[transition-state theory on HSE06-D3(BJ)//r²SCAN+rVV10] amorphous SiO2 with 4.1 OH per nm², reaction O-H* + HfCl4 → O-HfCl3* + HCl at a full inhibitor layer of trimethoxy(propyl)silane (bound by Si(nPr)(OMe)3 + H* → SiC5H13O2* + CH4O; 2.8 per nm²), 1.45 nm² cell, gas at 10 Pa (remark: not checked against measurements; an unconfirmed saddle; one patch of a glass that a learned potential made; the slab has a lower form; with estimated vibrations): activation energy for reaction out of the adsorbed state from the Arrhenius equation at 250 °C = 1.07 eV, log10 of the forward rate constant from the adsorbed state (s⁻¹) at 250 °C = 2.8, log10 of the reverse rate constant in s⁻¹ at 250 °C = 10.0, base-10 logarithm of the reactive sticking coefficient, 250 °C = -7.2